Computed values

[r²SCAN] Na2SnSiO4(CO3) in P21/m, 119Sn Mössbauer spectrum: isomer shift against CaSnO3 or SnO2 (Sn) = 0.06 mm/s, quadrupole splitting (Sn) = 0.53 mm/s, field gradient Vzz (Sn) = -6.32 ×10²¹ V/m², field gradient's asymmetry (Sn) = 0.21
[r2SCAN+U] triclinic Ba4Pu3MoO12 in No. 2: sizes of spin moments (with spin-orbit coupling, Pu) = 3.33 μB, sizes of spin moments (with spin-orbit coupling, Mo) = 1.14 μB